Calculated properties

- Sc₂O (I4₁/amd, tetragonal): isotropic Eliashberg theory in r2SCAN r2SCAN-based isotropic Migdal–Eliashberg critical temperature corrected for spin-orbit interaction where applicable 0.0 K
- LuInO3 (Ibca): PBE0 theoretical band-gap energy 4.31 eV
- K4CuTeO6 (P-1): r2SCAN+U rigidity modulus 29 GPa, Young's modulus 73 GPa
- WMo2O6 (P21/c): DFT-HSE06 magnetic moment 0.01 μB/atom
- CsYCdSe₃ (Cmcm, orthorhombic): r2SCAN+rVV10 maximum directional lattice thermal conductivity at 300 K from the Boltzmann transport equation with r2SCAN 2.10 W/m-K
- FeVSbO₆ (P4₂nm, tetragonal): HSE06, on the structure from r2SCAN+U, of the electrons alone, at long wavelengths Δn 0.119, refractive index 2.336
- SrFeO4 (I41/a): DFT-r2SCAN rigidity modulus 28 GPa, Young's modulus 74 GPa
- Sr₂V₃O₉ (Cc, monoclinic): r2SCAN+U ρ_calc 4.23 g/cc, energy relative to the most stable decomposition products -6 meV/atom
- Ti₆Ga₂C (P4/mmm, tetragonal): DFT-r2SCAN maximum on-site magnetic moment 0.71 μB, magnetization 0.00 T, magnitude of the spin polarisation of the Fermi-level density of states 0.00 %, energy advantage of parallel spin alignment over the best alternative arrangement -25 meV per magnetic atom
- CaAgIn₄ (Cmcm, orthorhombic): DFT-r2SCAN ρ_calc 6.79 g/cc, energy relative to the most stable decomposition products 16 meV/atom, cohesive energy 2.74 eV per atom, electronic density of states at the Fermi level N(EF) 0.29 per eV per atom
- ScCu₂ (Imma, orthorhombic): linear response in r2SCAN electron-phonon coupling strength 0.55
- Y₂PbTe (I4₁/amd, tetragonal): r2SCAN+rVV10 bulk modulus K 60 GPa
- ordered Hg₀.₅Cd₀.₅Te (P-4m2, tetragonal): derived from AMSET without the carriers' screening of phonons (r2SCAN's bands fitted to HSE06's, with spin-orbit coupling), and from the phonons' Boltzmann equation (r2SCAN+rVV10) dimensionless figure of merit at 600 K, optimised over electron concentration, with the phonon thermal conductivity scaled from 300 K 0.44
- Li4Co3Sn3Sb2O16 (Cm): r2SCAN+U rigidity modulus 68 GPa, Young's modulus 174 GPa
- V₂BC (010) (Cmcm, orthorhombic): DFT-PBEsol work function 4.47 eV
- HoCo2Si2 (I4/mmm): r2SCAN+rVV10 V/N 14.1 Å³/atom
- LiNb₂B₆ (P6/mmm, hexagonal): G0W0 from r2SCAN τe at 2 eV (G₀W₀) 11.4 fs, G0W0 electron inelastic scattering length at 2 eV 5.6 nm, G0W0 electron inelastic scattering length at 5 eV 1.3 nm, hot-hole lifetime at 2 eV (G0W0) 12.9 fs, hole λ_inel (2 eV, G₀W₀) 6.7 nm
- Zr5Al3N (P63/mcm), wavelength: 920, thickness: 10: DFT-r2SCAN lowest plasma energy Ep over electric-field directions 1.86 eV, Ep,mid/Ep,max of the three principal plasma energies 0.46, power reflection coefficient at 920 nm 57 %, Q_LSP (−ε′/ε″) at 920 nm 0.00, CIELAB lightness 77, a* 1
- LiScS₂ (R-3m, rhombohedral): DFT-HSE06 theoretical minimum direct band gap 3.64 eV, ρ_calc 2.71 g/cc, energy relative to the most stable decomposition products -79 meV/atom
- Zr₃SiC₂ (P6₃/mmc, hexagonal): isotropic Eliashberg theory in r2SCAN superconducting critical temperature Tc from the isotropic Eliashberg equations 1.9 K
- NiVO4 (C2/c): DFT-HSE06 theoretical minimum direct band gap 2.04 eV
- alpha-gallium germanium telluride: r2SCAN, of the electrons alone, at long wavelengths Δn 0.446, refractive index 3.225
- Ti2V (I4/mmm): DFT-PBEsol V/N 15.3 Å³/atom
- Mg₃Nb₂O₈ (C2/m, monoclinic): DFT-r2SCAN V/N 11.8 Å³/atom
- Y₃InO₆ (R-3, rhombohedral): Boltzmann equation in r2SCAN relative coherence contribution to the lattice thermal conductivity at 300 K (BTE, r2SCAN) 4.37 %, lattice thermal conductivity anisotropy ratio κ_max/κ_min at 300 K (BTE, r2SCAN) 1.07, smallest principal value of the lattice thermal conductivity tensor at 300 K from the Boltzmann transport equation with r²SCAN 11.77 W/m-K, mean relative phonon linewidth at 300 K (BTE, r2SCAN) 1.46 %, average lattice thermal conductivity at 300 K (r2SCAN) 12.3 W/m-K
- ordered Mg₀.₂Cd₀.₈Te₀.₂S₀.₈ (I-4, tetragonal): r2SCAN+rVV10 rigidity modulus 16 GPa, Young's modulus 45 GPa
- Mg₂In₂TeS₄ (0001) (P-3m1, trigonal): r2SCAN+rVV10 work function 4.19 eV
- MgZnTe2 (P-4m2): r2SCAN+rVV10 rigidity modulus 17 GPa, Young's modulus 46 GPa
- VW₇ (R-3m, rhombohedral): the bands' velocities (r2SCAN, with PBEsol's spin-orbit correction) Drude plasma frequency from r2SCAN, SOC-corrected where applicable 5.88 eV
- Sc3TiNi4 (P4/mmm): DFT-r2SCAN RMS Fermi velocity vF,rms 4.50 10⁵ m/s, intraband plasma frequency for a-axis polarisation 5.43 eV, ωp,b 5.43 eV, unscreened plasma frequency along c 2.88 eV
- B33 HfPt (Cmcm), (111) surface: DFT-r2SCAN work function 4.12 eV
- 1:2 ordered perovskite barium calcium niobate, gap: HSE06, wavelength: 589, thickness: 500: r2SCAN with independent particles and HSE06's gap, where absorption reaches 1 per μm (remark: by direct transitions alone, 0.31 eV above the indirect gap) absorption onset (α = 1 μm⁻¹) 4.65 eV